Formula	Space group	Case	Method	Remark	Result	experimental value
hafnium vanadium silicide HfVSi$_2$	R-3m	-	TPSS	doubtful: it includes the strain energy of another functional's geometry	E$_f$ -0.38 eV per atom	-
SnWO5	Pm	-1.6% biaxial strain in the (001) plane	HSE06	-	calculated electronic band gap 2.05 eV	-
MnFeNi	Imm2	-	MACE-MPA-0 (machine-learned potential)	-	E$_f$ 0.01 eV per atom	-
Cd2Hg2SeSTe2	Pmm2	-	r2SCAN	-	calculated electronic band gap 0.15 eV	-
CdZn$_3$Se$_2$Te$_2$	Pm	-	PET-OMAD-S (machine-learned potential)	-	wavenumber of the lowest-lying optical phonon at the Brillouin zone centre (negative if imaginary) 37.57 cm-1	-
zinc chloride ZnCl$_2$	C2/m	-	LDA	doubtful: it includes the strain energy of another functional's geometry	E$_f$ -1.28 eV per atom	ZnCl2 (phase not stated): formation enthalpy = -416.6 kJ/mol (298 K)
β-Si$_3$N$_4$	-	(0001)-plane biaxial strain: +0.8%	PBEsol	-	E$_{strain}$ 2.199 meV atom⁻¹; direction-averaged in-plane stress σ$_{ip}$ (positive for tension) 4.348 GPa	-
PtLiSi	F-43m	+3% biaxial strain in the (001) plane	AM05	-	volume 15.7 Å³/atom	-
strontium magnesium osmium oxide SrMgOsO$_4$	I4mm	-	r2SCAN	-	density of states N(E) averaged over approximately E$_F$ ± 0.2 eV 0.369 states/eV per atom	-
tungsten molybdenum nitride WMoN$_2$	P-3m1	-	PET-OMat-S (machine-learned potential)	-	bulk modulus K 350 GPa	-
indium aluminum sulfide InAlS$_3$	Cm	-	PBEsol	-	m$_h$* (harmonic average over directions) 0.998 m₀	-
chalcopyrite CuGaSe2	I-42d	+1.6% biaxial strain in the (001) plane	PBEsol	-	lattice constant a 5.664 Å; lattice constant c 10.87 Å; ρ 5.549 g/cc; average nearest-neighbor distance ⟨d$_{NN}$⟩ 2.409 Å; shortest Ga–neighbor distance in the first coordination shell 2.442 Å; d$_{max}$ from Ga to its first coordination shell 2.442 Å	unstrained CuGaSe2 (I-42d): a = 5.61 Å (298 K); unstrained CuGaSe2 (chalcopyrite, I-42d): density = 5.56 g/cm³
MnBr2	C2/m	+4.5% shear strain between [010] and [001]	SCAN	doubtful: it includes the strain energy of another functional's geometry	E$_{strain}$ 1.247 meV atom⁻¹	-
sylvanite AuAgTe$_4$	-	-	PBEsol	-	shortest Ag–neighbor distance in the first coordination shell 2.735 Å; d$_{max}$ from Ag to its first coordination shell 3.102 Å	-
cesium silver bismuth antimonide Cs$_2$AgBiSb$_2$	P-4m2	-	PET-MAD-S 1.6 (machine-learned potential)	-	volume 39.9 Å³/atom	-
CsAgF2	P4/mmm	-	PET-MAD-S 1.6 (machine-learned potential)	-	volume 21.2 Å³/atom	-
manganese selenide MnSe	P6$_3$/mmc	-	RPBE	-	magnetic moment 0.00 μB per atom	-
In$_4$As$_3$Sb	Pmm2	-	r2SCANh	doubtful: the step to a band edge, which was taken from another method's bands, may not hold here	calculated electronic band gap 0.00 eV	-
Ge$_5$SiN$_8$	Pm	(100)-plane biaxial strain: +2%, cell clamped out of plane	PBEsol	-	average nearest-neighbor distance ⟨d$_{NN}$⟩ 1.829 Å; shortest N–neighbor distance in the first coordination shell 1.756 Å; d$_{max}$ from N to its first coordination shell 1.896 Å	-
barium beryllium telluride BaBeTe$_2$	R-3m	-	GLLB-SC	-	effective mass of electrons 0.39 m₀	-
ferroelectric NaNO$_2$	-	under uniaxial strain of +1.6% in the [001] direction	PBEsol	-	static k value 5.0	unstrained NaNO2 (Imm2): static permittivity = 8
Ge2Sb2Se2Te3	Cm	+1.5% biaxial strain in the (001) plane	PBE	-	lattice constant a 13.63 Å; unit-cell edge length b 6.153 Å; lattice constant c 9.324 Å; ρ 5.421 g/cc; average nearest-neighbor distance ⟨d$_{NN}$⟩ 2.720 Å; shortest Ge–neighbor distance in the first coordination shell 2.561 Å	-
barium iron tantalum oxide Ba$_2$FeTaO$_6$	Fm-3m	-	PBE+U	-	lattice constant a 8.174 Å	-
Zr$_2$HfCN$_2$	I4/mmm	-	AM05	-	calculated electronic band gap 0.00 eV	-